First-principles data

Al2PbTe4 (Cccm) by r2SCAN+rVV10 -> theoretical VBM–CBM gap 1.73 eV
W2ZrN4 (Pmc2_1) by hybrid DFT (HSE06) -> theoretical VBM–CBM gap 0.25 eV
TiLi2S3 (Fddd) by hybrid DFT (HSE06) -> theoretical VBM–CBM gap 1.63 eV
AlGaAuCuTe4 (I-4) by hybrid DFT (HSE06) -> theoretical VBM–CBM gap 1.25 eV